Calculated properties

CsYHgTe$_{3}$(011) slab (#63) | r2SCAN+rVV10 | specific surface energy 0.39 J/m2
Ti$_{2}$AlC MAX phase(10-10) slab (#194) | DFT-r2SCAN | specific surface energy 2.08 J/m2
B2 cobalt monoaluminide(210) slab (#221) | DFT-r2SCAN | specific surface energy 2.67 J/m2
ScAl3N4 (Cm), (10-1) surface | DFT-r2SCAN | specific surface energy 1.94 J/m2
orthorhombic VFeAs2 (Pmc2_1, orthorhombic), (110) surface | DFT-r2SCAN | specific surface energy 1.14 J/m2
C$_{6}$ON$_{4}$(011) slab (#14) | r2SCAN+rVV10 | specific surface energy 0.18 J/m2
Hg$_{2}$GeSiP$_{4}$(110) slab (#82) | DFT-r2SCAN | specific surface energy 0.83 J/m2
Ni$_{6}$SnSi(113) slab (#123) | DFT-r2SCAN | specific surface energy 1.87 J/m2